First-principles data

Calculations on intermetallic MgZnAl (Imma) with HSE06 hybrid DFT yield a V/N of 17.9 Å³/atom.
Calculations on VZrCN (R3m) with DFT (PBEsol) yield a compression modulus of 278 GPa.
With mBJ, we obtain for cinnabar-phase CdTe (+0.5% strain applied along the [1-100] axis) a calculated smallest direct gap of 1.072 eV. In experiments on unstrained CdTe (F-43m), the band gap is 1.45 eV (298 K).
Calculations on Ca3S2Se (P-3m1) (-3.6% biaxial strain in the (10-10) plane, other dimensions held) with r2SCANh yield a calculated smallest direct gap of 3.749 eV.